Simulation summary

r2SCAN+U run on MoO4Sc (Pbcn) finished: V/N = 11.5 Å³/atom
r2SCAN run on Al2Ba6Ga10O25 (C2) finished: net magnetic moment μ = 0.00 μB/atom
PBEsol run on Ge2NTi2 (P63/mmc), neutral Ge vacancy (VGe), Ge-rich finished: formation enthalpy = 0.86 eV
r2SCAN, against HSE06's band edges run on BiCaO5P (P21/c), Si atom occupying a P lattice site (SiP) finished: dopant acceptor ionization energy EA − EV = 1.34 eV, trap depth of the deepest defect level, relative to the nearest band edge = 1.34 eV
r2SCAN run on GaIrSn2 (Cmce) finished: crystal density = 9.96 g/cm^3, energy above the convex hull of competing phases = 85 meV atom⁻¹, E_coh = 4.34 eV atom⁻¹, DOS(EF) = 0.30 per eV per atom
r2SCAN run on Sc2Nb2AlC2Cl (P63/mmc) finished: shear modulus of elasticity = 90 GPa, Young's modulus (Y) = 222 GPa
a fit to the RPA's screening (on r2SCAN's bands) run on CdI (P-3m1) finished: range-separation parameter μ = 1.14 Å⁻¹
PBEsol run on AlGaMgO24Si10 (P1) finished: shear modulus of elasticity = 19 GPa, Young's modulus (Y) = 50 GPa
r2SCAN run on Sr13Nd3Al8Ta8O48 (I-4) finished: ΔHf = -3.32 eV atom⁻¹
an optimally tuned hybrid (PBE-based, with a spin-orbit correction) run on In2P2S5Se3 (P21) finished: calculated lowest direct band gap minus fundamental band gap from the optimally tuned hybrid = 0.27 eV
HSE06 run on In2GaAlAs4 (I-4) finished: calculated minimum vertical gap between the valence and conduction bands = 1.18 eV, calculated band gap with SOC = 1.07 eV
r2SCAN run on Hf2La2O5S2 (001) surface (I4/mmm) finished: surface energy per unit area = 0.42 J m-2
r2SCAN run on BFe6Sn2 (P-62m) finished: crystal density = 8.12 g/cm^3, energy above the convex hull of competing phases = 171 meV atom⁻¹, E_coh = 4.43 eV atom⁻¹, DOS(EF) = 0.40 per eV per atom
r2SCAN run on C2SnTa3 (P63/mmc) finished: bulk modulus B0 = 223 GPa
r2SCAN+rVV10 run on Ga6Mg4Se13 (211) surface (I-43m) finished: surface energy per unit area = 0.45 J m-2
r2SCAN run on Fe2Al3Si (Fd-3m) finished: shear modulus of elasticity = 94 GPa, Young's modulus (Y) = 229 GPa